{"compound": "gaseous CFClBr2", "system": "name: dibromochlorofluoromethane", "method": "ωB97X-D3(BJ)", "angle subtended at C by Cl and F [°]": 109}